## reaction of adsorbed Ta(CH3O)3(NH2) with adsorbed H to form adsorbed Ta(CH3O)2(NH2) and CH3OH on the N-terminated (10-11) surface of ε-TaN
harmonic transition-state theory on RPBE//rev-vdW-DF2 results
remark: a much lower path may exist; only an estimate, as no saddle converged
log10 of the forward rate constant in site⁻¹ s⁻¹ at 200 °C and unit coverages: -8.6
log10 of the forward rate constant in site⁻¹ s⁻¹ at 300 °C and unit coverages: -4.4
log10 of the forward rate constant in site⁻¹ s⁻¹ at 400 °C and unit coverages: -1.4
log₁₀(k_−1/s⁻¹), reverse step, per site with θ = 1 for each reacting adsorbate, T = 300 °C: 6.9

## reaction (CH3)2NNH2* → N(CH3)2* + NH2* on Ir(111) precovered with 1.9 hfac per nm², 1.61 nm² cell, hfac: hexafluoroacetylacetonate
harmonic transition-state theory on optB88-vdW//rev-vdW-DF2 results
remark: the same calculation in rev-vdW-DF2 missed its lab check on clean surfaces' barriers; may be too fast, as any rise to the separated fragments isn't counted
200 °C forward rate constant, log10(k/s⁻¹): 11.4
300 °C forward rate constant, log10(k/s⁻¹): 11.8
400 °C forward rate constant, log10(k/s⁻¹): 12.2